First-principles data

At the r2SCAN+rVV10 level, the reaction SiH3(g) + Cl* → SiH3Cl(g) (abstraction by a radical) at a surface Si atom on Si(110):Cl (1.25 nm² supercell) (remark: includes the strain of a crowded layer) shows a zero-point correction to the activation barrier (from the adsorbed state) of -0.01 eV, a zero-point correction to the transition-state energy (relative to the separated reactants) of 0.02 eV, a zero-point correction to the adsorption energy before reaction of 0.03 eV and a zero-point correction to the reaction energy (from the separated reactants to the separated products) of 0.08 eV.